Computed values

amorphous SiO2 with 4.1 F per nm², ligand transfer F* + SiHCl(CH3)2 → H* + SiFCl(CH3)2, which hands H to a top Si atom (originally bonded to 3 O and 1 F), 1.45 nm² cell by RPBE//r2SCAN+rVV10 (remark: not checked against measurements; one patch of a glass that a learned potential made; the surface is metastable, as it has a lower form) → adsorption energy of the unreacted molecule (negative = exothermic) 0.30 eV, net reaction energy including product desorption, relative to the separated reactants -0.06 eV, reaction energy with products still adsorbed, relative to the separated reactants 0.58 eV, product desorption energy -0.64 eV